DFT results

K2Tl2SeS3 (space group No. 42) by r²SCAN -> mean electronic relative permittivity 5.731, long-wavelength refractive index (mean over directions) 2.394
cassiterite (SnO2) by r²SCAN -> mean electronic relative permittivity 4.118, long-wavelength refractive index (mean over directions) 2.029; vs lab value: electronic permittivity = 4.1 (approximate value), refractive index = 1.997 (tetragonal, 293 K)